With r2SCAN meta-GGA, we obtain for Zn2Ga2O5 (R3m, #160) (in the Cd2Ga2O5 lattice) a lowest optical phonon frequency at Γ (imaginary shown as negative) of 55.65 cm⁻¹.
Calculations on WRu2Zn (P4/mmm, #123) with WC yield a mean atomic volume of 14.1 A^3/atom.